Task: estimate the r2SCAN result for CuCd2GaSe4 (#121).
Answer: magnetic moment 0.00 μB per atom

Task: estimate the r2SCAN result for Sc8As4Se3 (C2/m).
Answer: magnetic moment 0.00 μB per atom

Q: What does r2SCAN give for K2WCl6 (#139)?
A: The magnetic moment is 0.00 μB per atom.

Q: What does r2SCAN give for Ba4Ir2O9 (#194)?
A: The magnetic moment is 0.00 μB per atom.

Task: estimate the r2SCAN result for BaSc2O4 (#15).
Answer: magnetic moment 0.00 μB per atom

Task: estimate the HSE06+D3 result for Ag2ZnSiTe4 (#82).
Answer: magnetic moment 0.00 μB per atom

Q: What does r2SCAN give for Tl7Bi (#139)?
A: The magnetic moment is 0.00 μB per atom.

Task: estimate the r²SCAN+rVV10 result for ScInTe3 (#160).
Answer: magnetic moment 0.00 μB per atom

Q: What does r2SCAN give for Li2CeAs2 (#164)?
A: The magnetic moment is 0.00 μB per atom.

Q: What does r2SCAN give for Ti3Co5 (#65)?
A: The magnetic moment is 0.64 μB per atom.

Q: What does r2SCAN give for RbScSe2 (#166)?
A: The magnetic moment is 0.00 μB per atom.

Task: estimate the r2SCAN result for double perovskite Ca2TiSiO6.
Answer: magnetic moment 0.00 μB per atom

Q: What does r2SCAN give for PdAs2O6 (#162)?
A: The magnetic moment is 0.00 μB per atom.

Q: What does r²SCAN+rVV10 give for NbSbTe (#12)?
A: The magnetic moment is 0.00 μB per atom.

Task: estimate the r2SCAN result for SrIn2O4 (Pnma).
Answer: magnetic moment 0.00 μB per atom

Q: What does r2SCAN give for MnBe2 (P63/mmc)?
A: The magnetic moment is 0.00 μB per atom.

Task: estimate the r²SCAN+U result for Ba2CeMnO5 (#62).
Answer: magnetic moment 0.00 μB per atom

Q: What does r2SCAN give for ThCr2Si2 (#139)?
A: The magnetic moment is 0.00 μB per atom.

Q: What does rev-vdW-DF2 give for As2Te2S (C2/m)?
A: The magnetic moment is 0.00 μB per atom.

Task: estimate the r²SCAN+U result for Li5Ni5Sn2O12 (#5).
Answer: magnetic moment 0.00 μB per atom

Task: estimate the r2SCAN result for P2-NaCoO2 (#194).
Answer: magnetic moment 0.00 μB per atom

Task: estimate the r2SCAN result for Y3IrO (#63).
Answer: magnetic moment 0.00 μB per atom

Task: estimate the r²SCAN+rVV10 result for RbSbTe2 (#166).
Answer: magnetic moment 0.00 μB per atom

Q: What does r2SCAN give for SrHgO2 (#166)?
A: The magnetic moment is 0.00 μB per atom.

Q: What does r2SCAN give for RhPt5 (P4/mmm)?
A: The magnetic moment is 0.00 μB per atom.

Task: estimate the r2SCAN result for Co3ZnN (#221).
Answer: magnetic moment 0.71 μB per atom

Task: estimate the r2SCAN result for Li8Sb2Te (#71).
Answer: magnetic moment 0.00 μB per atom

Q: What does r2SCAN give for Ti5Sb (#12) (remark: the magnetic order is undecided)?
A: The magnetic moment is 0.61 μB per atom.

Task: estimate the r2SCAN result for CeNi5 (P6/mmm).
Answer: magnetic moment 0.19 μB per atom

Task: estimate the HSE06 result for LiSr2Nb3O10 (I-4m2).
Answer: magnetic moment 0.00 μB per atom

Task: estimate the r²SCAN+U result for V3MoO6 (#33).
Answer: magnetic moment 0.60 μB per atom

Q: What does r2SCAN give for ScHBr2 (Immm)?
A: The magnetic moment is 0.00 μB per atom.